Calculated properties

Calculations on HfZrO4 [P-4m2] (-2% uniaxial strain along [100]) with DFT (PBE) yield a conduction-band effective mass of 0.88 m_0.
With vdW-DF-C09, we obtain for Ga4Al2P5Sb [Cm, No. 8] (under biaxial strain of +1.6% in the (010) plane) a conduction-band effective mass of 0.31 m_0.
With rSCAN, we obtain for Ga2AlAs3 [Imm2] a conduction-band effective mass of 0.08 m_0.
With LDA (VWN), we obtain for the potassium copper titanium nitride KCuTiN2 [P-4m2, No. 115] (under biaxial strain of +1% in the (001) plane) a conduction-band effective mass of 0.46 m_0.
With DFT (PBEsol), we obtain for Li5PS4Cl2 [Amm2] (-1% biaxial strain in the (001) plane) a conduction-band effective mass of 1.20 m_0.
With revPBE+D3(BJ), we obtain for CdZn2S3 [P3m1] a conduction-band effective mass of 0.17 m_0.
With GFN1-xTB (tight binding), we obtain for HfGeSi4N8 [F-43m] a conduction-band effective mass of 0.41 m_0.
Calculations on magnesium metasilicate (MgSiO3) [C2/m, No. 12] with DFT (PBEsol) yield a conduction-band effective mass of 0.42 m_0.
Calculations on Mo2SSe3 [Pmn2_1, No. 31] with GFN1-xTB (tight binding) (remark: doubtful: it relaxed to a cell whose proportions differ from the given one's by over 8%) yield a conduction-band effective mass of 1.14 m_0.
Calculations on Li2TeO3 [Cc] with WC yield a conduction-band effective mass of 0.93 m_0.
With DFT (PBEsol), we obtain for AlAsO4 [I-4] (-0.8% biaxial strain in the (001) plane) a conduction-band effective mass of 0.58 m_0.
With LAK, we obtain for the lead tin carbide Pb2Sn3C5 [C2, No. 5] (remark: doubtful: the gap is so narrow that the bands may be inverted) a conduction-band effective mass of 0.02 m_0.
With mBJ, we obtain for B3 aluminum antimonide (under biaxial strain of +3% in the (110) plane) a conduction-band effective mass of 0.19 m_0. When unstrained AlSb (F-43m) is measured, the electron mass is 0.3 m_e (approximate).
With PBE+D3(BJ), we obtain for the tungsten molybdenum sulfide W3MoS8 [Pmm2, No. 25] (under biaxial strain of -0.5% in the (010) plane) (remark: doubtful) a conduction-band effective mass of 0.58 m_0.
Calculations on the magnesium cadmium oxide Mg2CdO3 [Immm, No. 71] (under biaxial strain of -3% in the (001) plane) with DFT (PBEsol) yield a conduction-band effective mass of 0.27 m_0.
With PBE+D4, we obtain for Al2SeS [P-6m2, No. 187] a conduction-band effective mass of 0.74 m_0.